crystal; system; method; remark; result
H-covered Si(001)-2×1, strained by −3.0% in its plane; neutral In atom on Si's site, 2.22 nm² cell; r²SCAN+rVV10; this method missed its lab check; "segregation energy from the ninth atomic layer to the top atomic layer (negative if favourable) -0.55 eV; ΔE_seg, 9th-to-2nd-layer, negative = favorable -0.23 eV; E_seg (9th → 3rd atomic layer, between the dimer rows), negative when favorable -0.39 eV; segregation energy L9 → L3 (under a dimer row), negative if segregation is favoured 0.03 eV; segregation energy from the ninth atomic layer to the fourth atomic layer (between the dimer rows), negative if favorable -0.27 eV; segregation energy, ninth to fourth atomic layer beneath a dimer row, negative values favorable 0.25 eV"
Br/Si(001)-(2×1); neutral S atom on Si's site, in-plane supercell area 2.36 nm²; RPBE//r²SCAN+rVV10; "r2SCAN+rVV10 missed its lab check; includes a rearrangement of the surface; other bonds change too"; segregation energy from the ninth to the top atomic layer, negative if favourable -0.12 eV
Br/Si(001)-(2×1); neutral N atom on Si's site, in-plane supercell area 2.36 nm²; r²SCAN+rVV10; "this method missed its lab check; includes a rearrangement of the surface; other bonds change too; the dopant has lost some of that site's bonds"; segregation energy from the ninth to the top atomic layer, negative if favourable -0.77 eV
adsorbate-free Ge(001)-(2×1); neutral Te atom on Ge's site, in-plane supercell area 1.28 nm²; HSE06-D3(BJ)//r²SCAN+rVV10; "r2SCAN+rVV10 missed its lab check; includes a rearrangement of the surface; may include the trapping of the dopant's carrier"; segregation energy from the ninth to the top atomic layer, negative if favourable -3.40 eV
clean Si(001)-2x1 with its in-plane lattice constant changed by +3.0%; neutral Ga atom on Si's site, in-plane supercell area 2.51 nm²; HSE06-D3(BJ)//r²SCAN+rVV10; "r2SCAN+rVV10 missed its lab check; a bare dimer is flat rather than buckled in some state; a structure isn't fully relaxed; its electronic state is in doubt; on this stretched face a flat dimer may be lower; the reference has a trapped carrier, so it depends on that one's depth"; "segregation energy from the ninth to the top atomic layer, negative if favourable -1.37 eV; E(layer 2) − E(layer 9) -0.83 eV; E_seg(9→3), inter-row site, negative = favourable -0.64 eV; segregation energy from the ninth to the fourth atomic layer (between the dimer rows), negative if favourable -0.45 eV; layer-9-to-layer-6 segregation energy, negative values favour segregation -0.18 eV"
H/Ge(001)-(2×1); neutral N atom on Ge's site, in-plane supercell area 1.28 nm²; RPBE//r²SCAN+rVV10; "r2SCAN+rVV10 missed its lab check; may include the trapping of the dopant's carrier"; "segregation energy from the ninth to the top atomic layer, negative if favourable -1.43 eV; ΔE_seg (L9 → L3, sub-dimer-row site), <0 favourable -0.45 eV; fourth-layer segregation energy under a dimer row, referenced to the ninth layer, negative if favourable -0.25 eV; layer-9-to-layer-6 segregation energy, negative values favour segregation -0.02 eV; ΔE_seg(9→1), site H lost to the gas phase as ½ H2, negative = favourable -1.17 eV"
clean Si(001)-2x1 with its in-plane lattice constant changed by −3.0%; neutral Al atom on Si's site, in-plane supercell area 2.22 nm²; r²SCAN+rVV10; "this method missed its lab check; may include the trapping of the dopant's carrier"; "segregation energy from the ninth to the top atomic layer, negative if favourable -1.15 eV; E_seg(9→3), inter-row site, negative = favourable -0.36 eV; segregation energy from the ninth to the fourth atomic layer (between the dimer rows), negative if favourable -0.22 eV; layer-9-to-layer-6 segregation energy, negative values favour segregation -0.04 eV"